Simulation summary

## CsNaSb in I4/mmm
DFT (PBEsol) results
remark: without LO-TO splitting
maximum zone-center phonon frequency (no LO-TO splitting): 206 cm⁻¹

## orthorhombic Ti6Ru5Ir in Immm, no. 71, (001) surface, 12.9 Å thick layer
DFT (r2SCAN) results
electron work function: 4.55 eV

## tetragonal MgYPd2 in P4/mmm, no. 123
HSE03 results
density of states within about 0.4 eV of the Fermi energy: 0.356 states/eV per atom

## monoclinic In3AlAs3Sb in Pm, no. 6, neutral antisite aluminum on the indium sublattice (Al_In) (next to 4 As), 32-atom supercell, referenced to the pure elements
r2SCAN+SOC results
remark: doubtful: it includes the strain energy of another functional's geometry
defect formation enthalpy ΔH_f: -0.30 eV

## rhombohedral MgSnBr6 in R-3, no. 148
DFT (r2SCAN) results
unit-cell edge length a: 6.642 Å
lattice constant c: 18.08 Å
theoretical density: 4.487 g/cc
average distance from each atom to its closest neighbor: 2.649 Å
mean Sn–neighbor distance (6 nearest neighbors): 2.642 Å

## monoclinic Au4Cu2Zn3 in C2/m, no. 12, (001) surface, 17.7 Å thick layer
DFT (r2SCAN) results
surface energy γ: 0.91 J/m²

## hexagonal VCo6Ge6 in P6/mmm, no. 191, (10-11) surface, 11.2 Å thick layer
DFT (r2SCAN) results
remark: doubtful
electron work function: 4.86 eV

## orthorhombic Ca3Cu2O5 in Immm, no. 71, (010) surface, 7.6 Å thick layer
DFT (PBEsol) results
surface energy γ: 1.18 J/m²

## tetragonal BaO2, (100) surface, 9.4 Å thick layer
DFT (PBEsol) results
VBM depth below vacuum: 3.35 eV

## monoclinic V9Ir in C2/m, no. 12, (100) surface, 12.0 Å thick layer
hybrid DFT (HSE06) results
remark: doubtful: it includes the strain energy of another functional's geometry
surface energy γ: 3.49 J/m²

## Au5Cu, (010) slab, film thickness ca. 8 Å, Miller–Bravais indices {11-20} in the hexagonal parent, Pd substitution at the outermost Au positions
DFT (PBEsol) results
density of states within about 0.2 eV of the Fermi energy: 0.438 states/eV per atom

## tetragonal HfZrCN in P4mm, no. 99, neutral antisite zirconium on the hafnium sublattice (Zr_Hf) (next to 1 C and 5 N), 48-atom simulation cell
DFT (PBEsol) results
density of states within about 0.4 eV of the Fermi energy: 0.237 states/eV per atom

## orthorhombic In2SnO5 in Cmcm, no. 63
DFT (PBEsol) results
speed of sound (shear waves, polycrystal): 2.841 km/s
Debye temperature derived from elastic moduli: 392.6 K

## tetragonal Sr6MgAg in I4/mmm, no. 139, (100) surface, 11.4 Å thick layer
BLYP results
remark: doubtful: it includes the strain energy of another functional's geometry
surface energy γ: 0.39 J/m²

## tetragonal KCu4S3 in P4/mmm, no. 123, neutral sulfur interstitial (S_i), 32-atom simulation cell
DFT (PBEsol) results
density of states within about 0.4 eV of the Fermi energy: 0.436 states/eV per atom

## monoclinic Mg2CdSc6In3 in C2/m, no. 12
DFT (PBEsol) results
density of states within about 0.4 eV of the Fermi energy: 0.889 states/eV per atom
G_Hill: 36.78 GPa
Young's modulus E in the Hill approximation: 93.28 GPa
ω_max(Γ) of the simulation cell: 285.3 cm⁻¹
Poisson's ratio ν_H in the Hill approximation: 0.268
longitudinal wave speed c_L in a polycrystal: 4.841 km/s